{"compound": "the gas-phase silylation CuCl + Si2H6 → Cu(SiH3) + SiH3Cl", "method": "transition-state theory with Eckart tunneling on r2SCAN-D4//ωB97X-D3(BJ)", "remark": "not checked against measurements; overstated, as the saddle lies below the reactants", "log₁₀ of the second-order rate constant (cm³ molecule⁻¹ s⁻¹) in the infinite-pressure limit at 100 °C": -9.4, "log₁₀ of the second-order rate constant (cm³ molecule⁻¹ s⁻¹) in the infinite-pressure limit at 200 °C": -9.4, "log₁₀ of the second-order rate constant (cm³ molecule⁻¹ s⁻¹) in the infinite-pressure limit at 300 °C": -9.4, "log₁₀ of the second-order rate constant (cm³ molecule⁻¹ s⁻¹) in the infinite-pressure limit at 400 °C": -9.3}
{"compound": "baddeleyite-type HfO₂", "system": "P_{O}, charge +2, spin 1/2, on the O site with 3 Hf at a mean 2.08 Å, about C1 symmetry, nucleus: Hf with 6 O at 2.04 to 2.20 Å and 1 P at 2.50 Å, 2.5 Å from the atom with the most spin", "method": "DD-PBE0 on HSE06 geometries", "remark": "this charge is never the stable one", "Voronoi atomic spin population ρ [electrons]": 0.047}
{"compound": "wurtzite AlN with Gd on 8.33% of the cation sites", "system": "(0001) film at -3% biaxial strain, one quasi-random Al44Gd4N48 cell, single domain", "method": "r2SCAN+rVV10", "remark": "not checked against measurements", "piezoelectric constant e33 [C/m2]": 1.04, "piezoelectric constant e31 [C/m2]": -0.75, "piezoelectric constant e15 [C/m2]": -0.59, "effective piezoelectric stress coefficient e31,f of a clamped film [C/m2]": -1.07}
{"compound": "SiO₂ glass", "system": "reaction Si-O + HBr → Si-Br + H-O of one molecule with one Si-O bond, at one 1.6 Å bond picked as typical, with the attacked Si bonded to 4 O, and the leaving O to 2 Si at an angle of 165° to the bond", "method": "transition-state theory on r2SCAN+rVV10", "remark": "not checked against measurements; a learned potential made the glass; the attacked bond doesn't fully break; no tunnelling or back reaction", "log10(A/s⁻¹) at 900 °C (ZPE term included in A)": 11.7}
{"compound": "a 3-atom Pt cluster on TiN(111), with a full layer of NH in the places of the next N", "system": "lowest form found, unreacted with the surface", "method": "r2SCAN+rVV10", "remark": "this method missed its lab check; rests on an intact structure that is metastable against reacting with the surface; an idealized termination", "cluster binding energy per atom vs. separated adatoms on the surface (positive = bound) [eV]": 1.27, "binding energy of one atom to the rest of the adsorbed cluster, relative to an isolated adatom (positive if bound) [eV]": 2.20, "formation energy per atom with respect to bulk metal [eV]": 2.63, "E_b/n relative to isolated gas-phase atoms (positive = bound) [eV]": 3.48}
{"compound": "Cl atom at the Cu/Ta₂N coincidence interface with Cu(111) parallel to Ta-terminated trigonal Ta₂N(0001)", "system": "one solute atom per 0.72 nm², matched at 13:9 surface cells, rotated by 13.9°, Ta2N strained by -1.2% and -1.2%", "method": "PBEsol", "remark": "the same calculation in r2SCAN missed its lab check; an idealized interface, with no sites tried inside the Ta2N; the conductor would break within itself first", "change in ideal work of separation per segregant atom, Rice-Wang thermodynamic model, segregant on the Ta₂N fracture surface (negative if embrittling) [eV]": -4.69}
{"compound": "tetragonal ordered Ge₀.₂₅Si₀.₇₅", "space_group": "P4̄m2", "system": "Mgᵢ, an ordered alloy", "method": "r2SCAN with HSE06 band edges", "remark": "a lower state may be missing; a further charge may be stable; this method missed its lab check", "upper limit of the stable charge-state range [e]": 2, "minimum stable charge state [e]": 0.00}
{"compound": "aqueous oxidation of the Si-H bond of Si(AsH2)(SiH3)(OH)-H (a cluster model of silicon with arsenic) by peracetic acid", "system": "3 further explicit waters, etchant at 1 mol/L, one-step oxidation", "method": "PBE0-D3(BJ)/SMD//B3LYP-D4", "remark": "this method missed its lab check", "activation free energy at 25 °C (largest rise from the reactants or any earlier minimum) [kJ/mol]": 94.2, "log10(k_Eyring/s⁻¹) per bond at 25 °C with 1 mol/L etchant": -3.7}